CoNiTe₄ (010) (#12), 5.7 Å thick film
functional: r²SCAN
E_vac − EF: 4.82 eV

Ba4PBiO (I4mm)
functional: B3PW91
calculated widest DOS gap near the Fermi level EF: 1.607 eV
calculated ε(lowest unoccupied) − ε(highest occupied): 1.607 eV

LaPd (#11)
functional: r²SCAN
average volume per atom: 25.6 A^3/atom

MnCoGe (001) (#62), 3.5 Å thick film
functional: PBEsol
nearest-neighbor distance averaged over all atoms: 2.369 Å
extent of the slab's atomic coordinates along the surface normal: 2.497 Å
minimum distance between any two atoms: 2.303 Å

La₂Pd₂SiAs (112̄0) (#187), 8.6 Å thick film
functional: PBEsol
E_vac − EF: 3.83 eV

SrRhF6 (R-3m), (11-20) surface, 10.8 Å film
functional: HISS
remark: doubtful: this k-mesh is coarse for a metal
ionization potential: 10.39 eV

Ti₆CrMn₂Ir₃ (#65)
functional: HSE06
D(E) averaged from about 0.4 eV below to about 0.4 eV above EF: 0.323 states/eV per atom

Hf₃TaSiGe (#39)
functional: r²SCAN
elastic Debye temperature θD: 378.5 K

Ba₂Au₆ZnGa (#166)
functional: N12
D(E) averaged from about 0.2 eV below to about 0.2 eV above EF: 0.418 states/eV per atom

Ca₆GeO₈ (#225), neutral V_Ca defect, 30-atom supercell, elemental reference states
functional: PBEsol
formation energy E_f: 8.65 eV

SrCa4Ag2 (P21/m)
functional: PET-OMat-S (machine-learned potential)
formation enthalpy: -0.20 eV atom⁻¹

Sc4Te3Se (Pm-3m)
functional: rMS-RPBEl
D(E) averaged from about 0.4 eV below to about 0.4 eV above EF: 0.763 states/eV per atom

Zr₂Ti₃CrN₆ (#38), neutral V_N defect (site 3 of 6), 24-atom supercell, elemental reference states
functional: r²SCAN
remark: doubtful: it includes the strain energy of another functional's geometry
formation energy E_f: 3.45 eV

Pb₄Sn₂S₃Se₃ (#25), neutral V_Se defect (site 2 of 3), 24-atom supercell, elemental reference states
functional: LDA
formation energy E_f: 2.34 eV

HfNbN (#129)
functional: optB88-vdW
D(E) averaged from about 0.4 eV below to about 0.4 eV above EF: 0.511 states/eV per atom

6H-barium ruthenium trioxide, Sn_Ru defect (site 2 of 2), 1 out of 6
functional: LDA
D(E) averaged from about 0.4 eV below to about 0.4 eV above EF: 0.633 states/eV per atom